{"formula": "SnSi4C2Ge3", "sg": "Cm", "xc": "GFN1-xTB (tight binding)", "N(E) within ~0.4 eV of EF [states/eV per atom]": 0.074}
{"formula": "AuInSn", "sg": "Amm2", "xc": "MACE-MPA-0 (machine-learned potential)", "average volume per atom [A^3/atom]": 25.5}